[GGA-PBEsol] Zn3S2Te (P3m1, trigonal), point defect Sb_Te, 1 in 4 (remark: doubtful: the moment doesn't fit the electron count, so bands are partly filled on this k-mesh): net spin magnetic moment per cell = 0.556 μ_B, maximum atom-resolved spin moment = 0.118 μ_B
[rVV10] TiSn2TaS8 (P2/m, monoclinic): minimum optical phonon frequency ω_min at the Γ point (imaginary modes negative) = -94.99 cm^-1
[GGA-PBEsol] TaV5Si2 (P-4m2, tetragonal): longitudinal acoustic velocity (polycrystalline average) = 6.142 km/s, shear sound speed (polycrystalline) = 2.869 km/s, Debye temperature from elastic constants = 406.5 K
[GGA-PBEsol] Ca2NiAuN (P4/mmm): near-Fermi-level density of states (DOS, window half-width ≈ 0.4 eV) = 0.484 states/eV per atom
[GGA-PBEsol] Fe7Si (I4/mmm, tetragonal): lattice parameter a = 3.939 Å, lattice parameter c = 11.06 Å, D_calc = 8.104 g/cc, mean NN distance = 2.398 Å, smallest interatomic separation = 2.394 Å [observed: Fe7Si (phase not stated): density 7.49 g/cm³ (initial density of shock-wave samples)]
[r2SCAN0] wolframite InTaO4 (P2/c), Sc substituting for In, 1 in 4: calculated widest DOS gap near the Fermi level E_F = 6.493 eV, calculated energy gap between occupied and unoccupied states = 6.493 eV
[PET-MAD-S 1.6 (machine-learned potential)] NbSnPb (Cc, monoclinic): average volume per atom = 23.4 Å³ per atom
[r²SCAN] Co2Ni3Al2 (C2/m, monoclinic): net magnetic moment μ = 0.58 μ_B/atom